| formula | symmetry | case | theory | result |
|---|---|---|---|---|
| Fe₃KRb₂O₆ | P1̄ | - | PBE+U | unit cell dimension a 6.707 Å; unit cell dimension b 7.505 Å; c lattice constant 8.859 Å |
| ReMnS₄ | P1̄ | -2.25% uniaxial strain along [001], other dimensions held | MACE-MPA-0+D3(BJ) (machine-learned potential) | strain energy per atom 5.264 meV per atom; σ (uniaxial, tension positive) -4.319 GPa |
| Ni₁₂PtFeMn₂ | Pmmm | - | MACE-MPA-0 (machine-learned potential) | formation energy -0.09 eV atom⁻¹ |
| L21 AlRu₂Nb | - | - | r2SCAN | Voigt-Reuss-Hill Poisson ratio ν_VRH 0.272; polycrystalline longitudinal elastic wave velocity vl 6.859 km s⁻¹; transverse acoustic velocity vT in polycrystalline form 3.837 km s⁻¹; elastic Debye temperature θD 519.2 K |